Simulation summary

formula; space group; method; volume [Å3/atom]
Co4 Mn1 Sn1 Zn1 Zr1; No. 123; DFT-r2SCAN; 13.8